ωB97M-V//r2SCAN+rVV10 run on fluorinated monoclinic HfO2(-111), with 18.3 F per nm², ligand transfer F* + B(OCH3)3 → OCH3* + BF(OCH3)2, which hands OCH3 to a top Hf atom (originally bonded to 5 F and 3 O), 1.31 nm² cell (remark: not checked against measurements; other bonds change too; the product has a lower form; the starting site has a lower form; the surface is metastable, as it has a lower form) finished: overall reaction energy, separated reactants to separated products = 0.12 eV, E_des of the gaseous product = 0.75 eV
r2SCAN+rVV10//rev-vdW-DF2 run on AlH(CH₃)₂* → AlH(CH₃)* + CH₃* on Cp-precovered (2.4 nm⁻²) Al/Ni-terminated NiAl(110), cell cross-section 1.64 nm^2 (remark: this method puts whole depositions too far uphill; the layer rearranges into a higher form than its reference, and a lower one may exist; the search may have missed a lower arrangement of the layer) finished: reaction energy for separately adsorbed reactants and products = 0.26 eV
r2SCAN on r2SCAN+rVV10 geometries run on P2O5-SiO2 glass with an atomic ratio Si:P of 8:1 (model composition Si₃₂P₄O₇₄), reaction P=O + HCl → P(Cl)-OH of one molecule with one P=O bond, avg. over 3 typical bond sites (remark: the same calculation in r2SCAN+rVV10 missed its lab check on reaction energies; the glass is a bond-switching model; many such bonds gave no path) finished: reaction energy relative to the gas-phase molecule and the pristine glass (negative = exothermic) = 1.12 eV
RPBE//rev-vdW-DF2 run on cyclo[C(O)CCH₂CHCCCH₂CH₂]_ads → cyclo[CCCH₂CH₂CCCH₂CH]_ads + O_ads at the iridium (100) surface (remark: not checked against measurements) finished: reaction energy for separately adsorbed reactants and products = 0.02 eV
r2SCAN+rVV10//rev-vdW-DF2 run on step NiCl₂* + H* → NiCl* + HCl* on Ni₂Al₃(101̄1) with Al termination (remark: this method puts whole depositions too far uphill) finished: reaction energy for separately adsorbed reactants and products = 2.21 eV
PBE0-D3(BJ) on r2SCAN+rVV10 geometries run on Si₄₀C₄₄H₆₀ model of a-SiC:H at 42 at% H, reaction Si-C + H2S → Si-SH + H-C of one molecule with one Si-C bond, for one 1.9 Å bond chosen for a low-energy transition state, attacked Si bonded to 4 C, leaving C bonded to 4 Si at 86°, 121° and 122° to that bond (remark: the same calculation in r2SCAN+rVV10 missed its lab check on reaction energies; the glass is a bond-switching model) finished: reaction energy relative to the gas-phase molecule and the pristine glass (negative = exothermic) = 1.09 eV
r2SCAN+rVV10//rev-vdW-DF2 run on Ti(CH₃CH(CH₃)OH)(NH₂)* → Ti(NH₂)* + CH₃CH(CH₃)OH* on the N/Ti-terminated TiN(100) surface (remark: this method puts whole depositions too far uphill) finished: reaction energy for separately adsorbed reactants and products = 0.26 eV
RPBE//rev-vdW-DF2 run on the reaction Al(CH3CH(CH2)CH3)2Cl* → Al(CH3CH(CH2)CH3)Cl* + CH3CH(CH2)CH3* on Al/Cu-terminated η2-CuAl(001) (axes b < c < a) (remark: this method puts whole depositions too far uphill) finished: reaction energy for separately adsorbed reactants and products = -0.48 eV
rev-vdW-DF2 on r2SCAN+rVV10 geometries run on amorphous phase of TiO₂, reaction Ti-O + HBr → Ti-Br + H-O of one molecule with one Ti-O bond, one representative site, d(Ti–O) = 1.74 Å, ∠Ti–O–Ti = 165°, attacked Ti bound to 6 O, leaving O to 2 Ti (remark: the same calculation in r2SCAN+rVV10 missed its lab check on reaction energies; a learned potential made the glass; other bonds change too; the search is unsure in glasses with a metal; the molecule splits at another bond first; the attacked bond doesn't fully break) finished: reaction energy relative to the gas-phase molecule and the pristine glass (negative = exothermic) = 1.78 eV
optB88-vdW//rev-vdW-DF2 run on the reaction SiI2* → SiI* + I* on Si-terminated Mo5Si3(110) (remark: not checked against measurements) finished: reaction energy for separately adsorbed reactants and products = -0.60 eV
r2SCAN+rVV10//rev-vdW-DF2 run on reaction Ni(tmeda)Cl2* → Ni(CH3N(CH3)CH2CHN(CH3)CH3)Cl2* + H* on Ni(111), tmeda: tetramethylethylenediamine (remark: this method puts whole depositions too far uphill; may be bound too weakly, as this method favours another spin) finished: reaction energy for separately adsorbed reactants and products = -0.71 eV
optB88-vdW//rev-vdW-DF2 run on reaction Ni(PF3)* → Ni* + PF3* on Ni-terminated δ-Ni2Si(100) (axes b < a < c) precovered with 15.3 Si per nm², cell cross-section 1.05 nm^2 (remark: this method puts whole depositions too far uphill) finished: reaction energy for separately adsorbed reactants and products = 0.87 eV
RPBE//rev-vdW-DF2 run on reaction C2* → 2 C* on Al/Cu-terminated θ-CuAl2(101) (remark: not checked against measurements; the surface itself rearranges) finished: reaction energy for separately adsorbed reactants and products = 0.11 eV
r2SCAN+rVV10 run on α-cristobalite SiO₂(101) with 4.9 single Si-OH groups per nm², etch step (*CH2)2(*O)SiF + HF(g) + NH3(g) → (*CH2)(*O)SiF2 + *CH3 + NH3(g) (HF breaking the Si-C back bond, with NH3 as the proton's relay; CH2 in place of two of the site's O neighbours), 1.63 nm^2 surface supercell (remark: not checked against measurements) finished: overall reaction energy, separated reactants to separated products = -1.07 eV, energy of reaction from the isolated reactants to the adsorbed products, without desorption = -1.28 eV, E_des of the gaseous product = 0.20 eV
rev-vdW-DF2 run on reaction W((CH3)3CN)2(N(CH3)2)2* + H* → W((CH3)3CN)2(N(CH3)2)* + HN(CH3)2* on Si-terminated tetragonal WSi2(112) (remark: this method puts whole depositions too far uphill) finished: reaction energy for separately adsorbed reactants and products = -0.71 eV
r2SCAN+rVV10//rev-vdW-DF2 run on reaction Al(N(CH3)2)2* + ZrCpCl3* → Al(N(CH3)2)2Cl* + ZrCpCl2* on Al-terminated D023-ZrAl3(110) (remark: this method puts whole depositions too far uphill) finished: reaction energy for separately adsorbed reactants and products = -0.66 eV
RPBE//r2SCAN+rVV10 run on clean Ge(001)-(2×1) apart from the reaction site, reaction H* + Br* → HBr(g) (recombinative desorption) at the two atoms of one dimer (Ge-H and Sn-Br), periodic surface cell, 2.56 nm² (remark: not checked against measurements; other bonds change too) finished: energy of reaction to the separated products = 1.33 eV
HSE06-D3(BJ)//r2SCAN+rVV10 run on fluorinated α-Al2O3(0001), with 10.2 F per nm², ligand transfer F* + Al(CH3)3 → CH3* + AlF(CH3)2, which hands CH3 to a top Al atom (originally bonded to 2 O and 2 F; already with 1 CH3 in place of as many F), 1.37 nm² cell (remark: not checked against measurements; the ligand ends on another atom; the starting surface has a lower form) finished: ΔE_reaction, most strongly bound state found to noninteracting products = 1.91 eV
r2SCAN+rVV10//rev-vdW-DF2 run on the reaction SiCl3F* → SiCl3* + F* on Si/Ti-terminated Ti5Si3(0001) (remark: not checked against measurements; run without spin, with rev-vdW-DF2's change with spin added; the program warned about an electronic state) finished: reaction energy for separately adsorbed reactants and products = -1.82 eV
RPBE//rev-vdW-DF2 run on CHCHCHCHC* → CHCHC* + C₂H₂* on the Si-terminated HfSi(210) surface (b < c < a) (remark: not checked against measurements) finished: reaction energy for separately adsorbed reactants and products = 0.47 eV
RPBE//rev-vdW-DF2 run on AlH2(C5H5)(ads) → AlH(C5H5)(ads) + H(ads) on RuAl(110) with mixed Al/Ru termination (remark: this method puts whole depositions too far uphill; an adsorbate's ring lies on the surface, and has nearly left its metal) finished: reaction energy for separately adsorbed reactants and products = 0.10 eV
r2SCAN on r2SCAN+rVV10 geometries run on amorphous phase of InGaZnO₄, reaction Zn-O + HCl → Zn-Cl + H-O of one molecule with one Zn-O bond, lowest located in a site search for this bond type (remark: the same calculation in r2SCAN+rVV10 missed its lab check on reaction energies; a learned potential made the glass; the search is unsure in glasses with a metal; the attacked bond doesn't fully break) finished: reaction energy relative to the gas-phase molecule and the pristine glass (negative = exothermic) = -0.73 eV
rev-vdW-DF2 run on rearrangement of Hf(NH)Br* into Hf(HBr)N* on the Hf/N termination of HfN(100) (remark: this method puts whole depositions too far uphill) finished: reaction energy for separately adsorbed reactants and products = 3.33 eV
r2SCAN+rVV10 run on mono-H-terminated Si(110), one H per top-layer Si, etch step (*Si)Si(OH)3 + OH(g) → *Si• + Si(OH)4(g) (OH• breaking the last Si-Si back bond; once the site has reacted with 2 H2O), 1.25 nm^2 surface supercell (remark: not checked against measurements) finished: overall reaction energy, separated reactants to separated products = -4.38 eV